Calculated properties

With r2SCAN+rVV10, we obtain for TiB12 (Fm-3m) (no spin) a cell volume per atom of 7.6 Å^3/atom.
With r2SCAN+rVV10, we obtain for monoclinic Cu<sub>2</sub>LaNa<sub>2</sub>Te<sub>4</sub> (C2/m) a cell volume per atom of 28.4 Å^3/atom.